Calculated properties

Mg₂PdCu₃ in R-3m was studied in vdW-DF2 (remark: doubtful: it includes the strain energy of another functional's geometry), where its ΔE_f equals -0.27 eV atom⁻¹.

Within PET-OMat-S+D3(BJ) (machine-learned potential), CuPN₂ in I-42d is found to have a ΔE_f of -0.29 eV atom⁻¹.

ordered Zr₀.₅Ti₀.₅Al₃ in I4mm (superlattice period 1 + 1) was studied in PBEsol, where its ΔE_f equals -0.46 eV atom⁻¹.

Within LAK, PbZr₃ in I4/mmm (remark: doubtful: it includes the strain energy of another functional's geometry) is found to have a ΔE_f of -0.07 eV atom⁻¹.